DFT results

PBEsol0 predicts that cubic perovskite PbCsBr₃ has a theoretical energy gap of 2.99 eV.